Computed values

We ran DFT-r2SCAN on BiMn2O6 (P-31m) and found that its width of the hyperbolic range of photon energy is 0.00 eV, its chroma C* is 9, its lightness L* is 57, its redness a* is -4, its yellowness b* is -8 and its least plasma energy over polarisations is 1.83 eV.
When Pt2MnSi (Cmcm) is calculated with DFT-r2SCAN, the width of the hyperbolic range of photon energy is 0.00 eV, the chroma C* is 0.0, the lightness L* is 75, the redness a* is 0.00, the yellowness b* is 0.0 and the least plasma energy over polarisations is 3.82 eV.